Calculated properties

* SiO$_{2}$/4H-SiC(11$\bar{2}$0) interface, C atom (bonded to 4 Si at 1.83 to 1.90 Å; 3.1 Å from the defect's centre; 2.2 Å into the 4H-SiC from the interface) at Si on C's site (charge 0; 3.7 Å into the 4H-SiC from the interface) in a stack: HSE06 (remark: one small model of the interface) intrinsic-atomic-orbital (IAO) charge of C (ground state) -1.07 e